Within r²SCAN+rVV10, the reaction SiHCl(g) → SiHCl* (addition to dangling bonds; one Si atom bonds to the bare site) at a bare Si atom on 4H-polytype SiC(11-20) otherwise covered by H (neighbouring C atom carrying H, lateral cell area 1.07 nm²) is found to have an interatomic distance of the newly created Si-Si bond in the reaction product of 2.37 Å.
The reaction Si-H* + SiMe3(NMe2) → Si-SiMe3* + HNMe2 (SiMe3(NMe2) = (dimethylamino)trimethylsilane) on Si(100)-(2×1), with one NH2 and one H on each dimer, and every NH2 on the same side of the row (1.18 nm² cell) was studied in r²SCAN+rVV10, where its length of the new Si-Si bond in the product equals 2.37 Å.